crystal  case  theory  remark  result
a C vacancy with added 3 H near the interface of SiO2 on the polar faces of 4H-SiC  3.8 Å into the 4H-SiC from interface 1, the Si face, (0001), of 4H-SiC against SiO2  HISS  one site in one model; not checked against measurements  passivation reaction energy (negative if exothermic) exchanging atoms with H2 molecules (Fermi level at mid-gap of 4H-SiC) -1.07 eV
an N vacancy with added H near the interface of Si3N4 on the polar faces of GaN  5.1 Å into the amorphous Si3N4 from interface 1, the Ga face, (0001), of GaN against Si3N4  DFT-r2SCAN  one site in one model; includes a wider rearrangement of the stack; the passivant doesn't stay bonded at the defect; its rebonding leaves an atom further out short of a bond; its depth differs with its charge; not checked against measurements  passivation reaction energy (negative if exothermic) exchanging atoms with H2 molecules (Fermi level at mid-gap of GaN) -1.28 eV
Ge dangling bond with O_3 back-bonding and an added H, near the GeO$_2$-on-Ge(111) interface  5.9 Å into the amorphous GeO2 from interface 2  DFT-r2SCAN  one site in one model; its depth differs with its charge; a lower structure may be missing; not checked against measurements  passivation reaction energy (negative if exothermic) exchanging atoms with H2 molecules (Fermi level at mid-gap of Ge) -1.28 eV
N on O's site with added H near the interface of amorphous Al2O3 on amorphous InGaZnO4  2.7 Å into the amorphous InGaZnO4 from interface 2  HISS  one site in one model; the defect moves or rebonds away from this site; an unsure charge correction; the passivant doesn't stay bonded at the defect; a nearby site is lower; a lower state of another sort isn't counted; includes a wider rearrangement of the stack; not checked against measurements  passivation reaction energy (negative if exothermic) exchanging atoms with H2 molecules (Fermi level at mid-gap of amorphous InGaZnO4) -1.36 eV